Calculated properties

According to HSE06 ΔSCF on r2SCAN geometries, a Zn$_{\mathrm{Al}}$-Y$_{\mathrm{Al}}$ pair in 2H-aluminum nitride (charge -1, atom: Y with 5 N at 2.15 to 2.99 Å, part of the defect) (remark: such values missed their lab check, which had only other elements) has an Y 3d BE shift referenced to the yttrium-on-aluminum defect with charge 0 of -0.61 eV.
According to HSE06 ΔSCF on r2SCAN geometries, an Y$_{\mathrm{Zr}}$-Ti$_{\mathrm{Hf}}$ pair in HfZrO$_{4}$ (HZO) (Pc, no. 7) (polar orthorhombic phase, Hf and Zr in alternate (001) planes, charge -1, atom: Y with 8 O at 2.18 to 3.04 Å, part of the defect) (remark: such values missed their lab check, which had only other elements) has an Y 3d BE shift referenced to the yttrium-on-hafnium defect with charge -1 of 0.15 eV.